Compound, Symmetry, Case, Theory, Remark, Enthalpy of dissolution per solute atom at saturation [eV], Solute-induced volume change [Å³ per solute atom]
orthorhombic Mn₃B₄, Immm, dilute Al impurity, DFT (r2SCAN), it replaces Mn, 0.46, 1.6
Zr4BN3, Pm-3m, dilute Co solute, DFT (r2SCAN), it replaces B, 1.88, 5.6